Computed values

Calculations on gaseous ScCl2(OtBu) (name: (tert-butoxo)dichloroscandium) with B2GP-PLYP-D3(BJ)//ωB97X-D3(BJ) (remark: not checked against measurements) yield a vertical IE of 10.56 eV, an adiabatic ionization energy (AIE) of 9.65 eV, an E(neutral) − E(anion) with both at the neutral equilibrium geometry of 0.89 eV, an adiabatic electron affinity (AEA) of 1.12 eV and an anion vertical detachment energy of 1.37 eV. With B2GP-PLYP-D3(BJ)//ωB97X-D3(BJ), we obtain for gaseous Pd(OH)(hfac) (name: (hexafluoroacetylacetonato)(hydroxo)palladium) (remark: not checked against measurements) a vertical IE of 9.71 eV, an adiabatic ionization energy (AIE) of 9.46 eV, an E(neutral) − E(anion) with both at the neutral equilibrium geometry of 2.38 eV and an adiabatic electron affinity (AEA) of 2.87 eV. With CCSD(T)//ωB97X-D3(BJ), we obtain for gaseous TiF4(NCMe) (name: (acetonitrile)tetrafluorotitanium) (remark: not checked against measurements) a vertical IE of 13.68 eV, an adiabatic ionisation energy to the rearranged cation of 11.21 eV and an E(neutral) − E(anion) with both at the neutral equilibrium geometry of 0.02 eV. With ωB97M-V//ωB97X-D3(BJ), we obtain for gaseous As(NH2)(NHtBu)2 (name: aminobis(tert-butylamino)arsine) (remark: not checked against measurements) a vertical IE of 7.63 eV and an adiabatic ionization energy (AIE) of 7.37 eV. With ωB97M-V//ωB97X-D3(BJ), we obtain for gaseous Co(MeCp)(chd) (name: (1,3-cyclohexadiene)(methylcyclopentadienyl)cobalt) (remark: not checked against measurements; the double hybrid and the other functionals disagree) a vertical IE of 6.60 eV, an adiabatic ionization energy (AIE) of 6.15 eV, an adiabatic electron affinity (AEA) of 0.07 eV and an anion vertical detachment energy of 0.38 eV. With ωB97M-V//ωB97X-D3(BJ), we obtain for gaseous WCl5(thf) (name: pentachloro(tetrahydrofuran)tungsten) (remark: not checked against measurements; far from the other functionals) a vertical IE of 8.30 eV, an adiabatic ionization energy (AIE) of 8.12 eV, an adiabatic electron affinity (AEA) of 3.29 eV and an anion vertical detachment energy of 3.49 eV. With CCSD(T)//ωB97X-D3(BJ), we obtain for gaseous YCl3(SMe2) (name: trichloro(dimethyl sulfide)yttrium) (remark: not checked against measurements) a vertical IE of 10.80 eV, an adiabatic ionization energy (AIE) of 9.47 eV, an adiabatic electron affinity (anion is a weakly bound complex of fragments) of 1.35 eV and an anion VDE (anion is a weakly bound complex of fragments) of 4.97 eV. With r2SCAN-D4//ωB97X-D3(BJ), we obtain for gaseous AlMe2(iPr-amd) (name: (N,N'-diisopropylacetamidinato)dimethylaluminium) (remark: not checked against measurements) a vertical IE of 7.54 eV and an adiabatic ionization energy (AIE) of 7.28 eV. Calculations on gaseous Ge(allyl)Me3 (name: (allyl)trimethylgermane) with CCSD(T)//ωB97X-D3(BJ) (remark: not checked against measurements) yield a vertical IE of 8.91 eV and an adiabatic ionization energy (AIE) of 8.13 eV. With r2SCAN-D4//ωB97X-D3(BJ), we obtain for gaseous Co(CO)2(NO)(SMe2) (name: dicarbonyl(dimethyl sulfide)(nitrosyl)cobalt) (remark: not checked against measurements; the double hybrid and the other functionals disagree) a vertical IE of 7.55 eV. With B2GP-PLYP-D3(BJ)//ωB97X-D3(BJ), we obtain for gaseous WCl5(OSiMe3) (name: pentachloro(trimethylsiloxo)tungsten) (remark: not checked against measurements) a vertical IE of 10.35 eV, an E(neutral) − E(anion) with both at the neutral equilibrium geometry of 3.27 eV, an adiabatic electron affinity (AEA) of 3.56 eV and an anion vertical detachment energy of 3.72 eV. With CCSD(T)//ωB97X-D3(BJ), we obtain for gaseous MnCl(CO)3 (name: tricarbonylchloromanganese) (remark: not checked against measurements) a vertical IE of 9.49 eV. Calculations on gaseous IrOF (name: fluorooxoiridium) with B2GP-PLYP-D3(BJ)//ωB97X-D3(BJ) (remark: not checked against measurements; this method's vertical and adiabatic electronic energies are in an impossible order, so at least one is poor) yield a vertical IE of 10.62 eV. With ωB97M-V//ωB97X-D3(BJ), we obtain for gaseous MgH(NEt2) (name: (diethylamido)hydridomagnesium) (remark: not checked against measurements) a vertical IE of 7.38 eV and an adiabatic ionization energy (AIE) of 7.10 eV. With CCSD(T)//ωB97X-D3(BJ), we obtain for gaseous P(OEt)3 (name: triethoxyphosphine) (remark: not checked against measurements) a vertical IE of 9.00 eV and an adiabatic ionization energy (AIE) of 7.88 eV. With PBE0-D3(BJ)//ωB97X-D3(BJ), we obtain for gaseous AsMe2(OSiMe3) (name: dimethyl(trimethylsiloxy)arsine) (remark: not checked against measurements) a vertical IE of 8.45 eV and an adiabatic ionization energy (AIE) of 7.81 eV. Calculations on gaseous S(OtBu)2 (name: bis(tert-butoxo)sulfur) with PBE0-D3(BJ)//ωB97X-D3(BJ) (remark: not checked against measurements) yield a vertical IE of 7.90 eV, an adiabatic ionization energy (AIE) of 7.31 eV, an adiabatic electron affinity (AEA) of 0.15 eV and an anion vertical detachment energy of 2.48 eV. With ωB97M-V//ωB97X-D3(BJ), we obtain for gaseous Zr(NHtBu)(OMe)3 (name: (tert-butylamido)trimethoxozirconium) (remark: not checked against measurements) a vertical IE of 8.03 eV and an adiabatic ionization energy (AIE) of 7.39 eV. With ωB97M-V//ωB97X-D3(BJ), we obtain for gaseous VH(vinyl)3 (name: hydridotrivinylvanadium) (remark: not checked against measurements) a vertical IE of 7.16 eV, an adiabatic ionisation energy to the rearranged cation of 4.10 eV, an E(neutral) − E(anion) with both at the neutral equilibrium geometry of 0.71 eV, an EA (adiabatic, to the rearranged anion) of 2.13 eV and a VDE of the anion after isomerisation of 2.64 eV. With CCSD(T)//ωB97X-D3(BJ), we obtain for gaseous SiCl3(OSiMe3) (name: trichloro(trimethylsiloxy)silane) (remark: not checked against measurements) a vertical IE of 10.81 eV, an adiabatic ionization energy (AIE) of 9.70 eV, an adiabatic electron affinity (AEA) of 0.27 eV and an anion vertical detachment energy of 2.59 eV. Calculations on gaseous BCl2(hmds) (name: (bis(trimethylsilyl)amino)dichloroborane) with PBE0-D3(BJ)//ωB97X-D3(BJ) yield a vertical IE of 9.00 eV. Calculations on gaseous GaBr3(SMe2) (name: tribromo(dimethyl sulfide)gallium) with CCSD(T)//ωB97X-D3(BJ) (remark: not checked against measurements) yield a vertical IE of 10.07 eV, an adiabatic ionization energy (AIE) of 9.42 eV, an adiabatic electron affinity (anion is a weakly bound complex of fragments) of 1.16 eV and an anion VDE (anion is a weakly bound complex of fragments) of 3.36 eV. Calculations on gaseous Co(acac)(C4H6) (name: (acetylacetonato)(butadiene)cobalt) with r2SCAN-D4//ωB97X-D3(BJ) (remark: not checked against measurements) yield a vertical IE of 7.19 eV. Calculations on gaseous MnCp(CO)2(N2) (name: dicarbonyl(cyclopentadienyl)(dinitrogen)manganese) with ωB97M-V//ωB97X-D3(BJ) (remark: not checked against measurements) yield a vertical IE of 7.30 eV and an anion VDE (anion is a weakly bound complex of fragments) of 1.60 eV.